DFT results

[DFT (PBEsol)] Ca5Se4Te (I4/m): atomic volume = 26.5 Å^3/atom